First-principles data

La4Te3S (space group R-3m), neutral S vacancy, 32-atom cell, from the pure elements
functional: DFT-PBEsol
formation enthalpy: 5.05 eV

Mg₃Pd₁₂Al (space group P4/mmm, no. 123), neutral Va_Pd (site 4 of 5), 32-atom cell, from the pure elements
functional: PET-OMat-S (machine-learned potential)
formation enthalpy: 1.15 eV

HfSnS₄ (space group C2/m, no. 12), neutral Va_Hf, 36-atom cell, from the pure elements
functional: r²SCAN+D3(BJ)-ATM
formation enthalpy: 7.74 eV

SrAuBi (space group F-43m, no. 216), neutral Va_Au, 24-atom cell, from the pure elements
functional: DFT-PBEsol
formation enthalpy: 0.33 eV

W₂MoN₃ (space group P-6m2, no. 187), neutral Nᵢ, 24-atom cell, from the pure elements
functional: PET-MAD-S 1.6 (machine-learned potential)
formation enthalpy: 2.40 eV

Sr₂PtZn₃Ga₄ (space group P-4m2, no. 115), neutral Pt_Zn (5-fold site), 30-atom cell, from the pure elements
functional: DFT-PBEsol
remark: doubtful
formation enthalpy: -1.41 eV

InGaAsSb (space group P1, no. 1), neutral Va_As (next to 3 Ga and 1 In), 32-atom cell, from the pure elements
functional: DFT-HSE06
remark: doubtful: it includes the strain energy of another functional's geometry
formation enthalpy: 3.16 eV

InGaSSe (space group Pmn2₁, no. 31), neutral Va_Ga, 32-atom cell, from the pure elements
functional: DFT-PBEsol
formation enthalpy: 3.20 eV